Simulation summary

OFR2 run on NiCuIn4 intermetallic (P4/mmm) finished: density of states within about 0.2 eV of the Fermi energy = 0.360 states/eV per atom